With TASK on r2SCAN geometries, we obtain for β-Ga2O3:Ce (C2/m, [Ce] = 6.3×10²⁰ cm⁻³, on 1.67% of Ga sites) (periodic neutral impurity centers, 6 O in the first coordination shell, pristine r2SCAN lattice vectors, non-SOC calculation) (remark: not checked against measurements; dopant states pin the Fermi level, so the carrier count is an estimate) a mean energy of the minority-spin Ce f level in the conduction band (above the valence band edge) of 6.26 eV, a bottom of the minority-spin Ce f level in the conduction band (above the valence band edge) of 6.08 eV, a top of the minority-spin Ce f level in the conduction band (above the valence band edge) of 6.59 eV, a filling of the minority-spin Ce f level in the conduction band of 0.0 % and a share on Ce of the minority-spin Ce f level in the conduction band of 87 %. With LAK on r2SCAN geometries, we obtain for MgZnO2, Pmc2₁ phase, with 6.25% of Mg replaced by Ce (1.3 × 10^21 cm^-3) (chemically ordered alloy, periodic neutral impurities, r2SCAN lattice of the undoped host, spin-orbit coupling neglected) (remark: not checked against measurements) a mean energy of the minority-spin Ce f level in the conduction band (above the valence band edge) of 5.75 eV, a bottom of the minority-spin Ce f level in the conduction band (above the valence band edge) of 4.83 eV, a top of the minority-spin Ce f level in the conduction band (above the valence band edge) of 7.36 eV, a filling of the minority-spin Ce f level in the conduction band of 0.0 % and a share on Ce of the minority-spin Ce f level in the conduction band of 76 %. With LAK on r2SCAN geometries, we obtain for MgZnO2, Pmc2₁ phase, with 12.5% of Mg replaced by Ce (2.6 × 10^21 cm^-3) (chemically ordered alloy, periodic neutral impurities, r2SCAN lattice of the undoped host, spin-orbit coupling neglected) (remark: not checked against measurements) a mean energy of the minority-spin Ce f level in the conduction band (above the valence band edge) of 6.30 eV, a bottom of the minority-spin Ce f level in the conduction band (above the valence band edge) of 5.24 eV, a top of the minority-spin Ce f level in the conduction band (above the valence band edge) of 8.93 eV, a filling of the minority-spin Ce f level in the conduction band of 0.0 % and a share on Ce of the minority-spin Ce f level in the conduction band of 75 %.